DFT results

[r2SCAN] Fe9Lu2Tm (R-3m, #166), (0001)-oriented surface: surface energy = 1.93 J/m2
[r²SCAN+rVV10] NaCs2AsBr6 (Fm-3m, #225), (100)-oriented surface: surface energy = 0.25 J/m2
[r²SCAN+rVV10] C2F6 (C2/m, #12), (133)-oriented surface: surface energy = 0.11 J/m2
[r2SCAN] PtNi7Ge8 (P-1, #2), (110)-oriented surface, no spin: surface energy = 1.38 J/m2